Simulation summary

In2GaTeSe2 (P3m1), uniaxial strain ε = -1.6% along [11-20] by PET-OMAD-S+D3(BJ) (machine-learned potential) -> energy relative to the unstrained cell 1.329 meV/atom, uniaxial stress, positive in tension -0.960 GPa
HgMg3Se3Te (P3m1), +2.4% biaxial strain in the (11-20) plane by r2SCAN+D3(BJ)-ATM -> energy relative to the unstrained cell 6.902 meV/atom, mean in-plane stress, positive in tension 1.665 GPa
MgZnO2 (P-4m2), uniaxial strain ε = +2% along [001] by BLYP -> energy relative to the unstrained cell 1.172 meV/atom, uniaxial stress, positive in tension 1.465 GPa
ScGaAl2N4 (Cmmm), +1% equibiaxial strain in (100) by mBEEF -> energy relative to the unstrained cell 3.123 meV/atom, mean in-plane stress, positive in tension 5.597 GPa
BaMgB2O5 (C2), +1% biaxial strain in the (100) plane by r2SCAN+D3(BJ) -> energy relative to the unstrained cell 0.913 meV/atom, mean in-plane stress, positive in tension 1.123 GPa
YAlN2 (P3m1), -1.5% uniaxial strain along [1-100] by DFT-PBEsol -> energy relative to the unstrained cell 1.336 meV/atom, uniaxial stress, positive in tension -1.978 GPa
BiSb3S4Te2 (Cm), uniaxial strain ∥ [010]: +2%, transverse dimensions constant by r2SCAN+D3(BJ) -> energy relative to the unstrained cell 3.030 meV/atom, uniaxial stress, positive in tension 1.726 GPa
zinc titanium nitride (ZnTiN2) (I-42d), +3% equibiaxial strain in (001) by SG4 -> energy relative to the unstrained cell 9.589 meV/atom, mean in-plane stress, positive in tension 4.293 GPa
Al2GeSe (I-42d), (001)-plane biaxial strain: +3%, cell clamped out of plane by DFT (LDA) -> energy relative to the unstrained cell 16.94 meV/atom, mean in-plane stress, positive in tension 3.730 GPa
Cu2SiS3 (Cmc21), +1% uniaxial strain along [100] by DFT-r2SCAN -> energy relative to the unstrained cell 0.583 meV/atom, uniaxial stress, positive in tension 1.073 GPa
HfFeIrIn (F-43m), +2.4% biaxial strain in the (110) plane by DFT-HSE06 -> energy relative to the unstrained cell 22.23 meV/atom, mean in-plane stress, positive in tension 8.833 GPa
wurtzite silicon carbide, uniaxial strain ε = -0.5% along [11-20] by DFT-r2SCAN -> energy relative to the unstrained cell 0.428 meV/atom, uniaxial stress, positive in tension -2.595 GPa